rhombohedral Ba1 Be1 Te2 (space group R3̄m, No. 166); DFT (PBEsol); orientationally averaged effective hole mass (harmonic average) 0.178 m0
orthorhombic As3 Ga2 In1 (space group C222₁, No. 20); DFT (PBEsol); formation energy -0.3 eV per atom
trigonal In1 N2 Sc1 (space group P3m1, No. 156); DFT (PBEsol) (remark: doubtful); orientationally averaged effective hole mass (harmonic average) 0.567 m0
orthorhombic Mo1 Se8 W3 (space group Imm2, No. 44), +1% biaxial strain in the (001) plane; r2SCAN+rVV10 (remark: doubtful); CBM effective mass 0.50 m0